PtCu (space group Cmmm, No. 65), 12 GPa by MEAM (force field) → V/N 12.9 Å³ per atom
GeSiO$_{4}$ (space group Cmmm, No. 65), 6 GPa by GW (G₀W₀@PBE) → theoretical minimum vertical band gap 5.450 eV
MgCdZn$_{2}$O$_{4}$ (space group Pmm2, No. 25), (100) plane strained biaxially by -3% by MACE-MPA-0 (machine-learned potential) → E$_{strained}$ − E$_{unstrained}$ 13.33 meV per atom, average in-plane stress (tensile positive) -5.261 GPa
ilmenite KSbO$_{3}$ by CHGNet 0.3.0 (machine-learned potential) → K$_{0}$ 70 GPa